PtSnTaS6, neutral vacancy on the S sublattice (next to 1 Pt and 2 Sn) in a sheet, periodic cell with 27 atoms | r2SCAN meta-GGA | density of states within about 0.4 eV of the Fermi level 0.248 states/eV per atom